{"compound": "adsorbed F atom on F-precovered Ir(211), precoverage 12.8 × 10¹⁴ cm⁻²", "system": "cell cross-section 1.09 nm^2", "method": "r2SCAN+rVV10//rev-vdW-DF2", "remark": "the same calculation in rev-vdW-DF2 missed its lab check on clean surfaces", "adsorption energy (negative values indicate binding) [eV]": -2.82, "change in E_ads with respect to the pristine surface (positive = less strongly bound) [eV]": 1.37}
{"compound": "AlCl3 adsorbed on the Al/Ni-terminated (110) surface of NiAl precovered with 2.4 dmap per nm²", "system": "1.64 nm² cell, dmap: 1-dimethylamino-2-propoxide", "method": "optB88-vdW//rev-vdW-DF2", "remark": "the same calculation in rev-vdW-DF2 missed its lab check on clean surfaces; the layer has a lower arrangement that the search missed", "adsorption energy (negative values indicate binding) [eV]": -2.21}